Calculated properties

compound, case, functional, remark, "standard deviation of the whole ESR pattern from In, Ga and H hyperfine splittings [mT]", "standard deviation of the whole ESR pattern from In, Ga and H hyperfine splittings (without the nucleus that adds most) [mT]", participation ratio of the spin (as a share of a cell of about 170 atoms)
a-InGaZnO4 at a low density of 5.53 g/cm³, "O vacancy holding one H (charge 0; as H on metal; the missing O was bonded to 1 In and 2 Zn; nearest metals Zn at 1.3 Å, Zn at 2.1 Å, In at 2.1 Å, Ga at 3.1 Å and Zn at 3.7 Å)", DFT-r2SCAN, not checked against measurements; a learned potential made the glass; it may ionize in a larger cell; this form is never the stable one in HSE06, 412.0, 38.4, 0.048